Calculated properties

DFT (LDA) predicts that ZrHf₃Si₄ (Cmc2₁) (Cmc21 ordering, 50% unlike pairs) (remark: doubtful: it includes the strain energy of another functional's geometry) has an energy relative to the Cmc21 order with 40% unlike pairs of 0.293 meV/atom.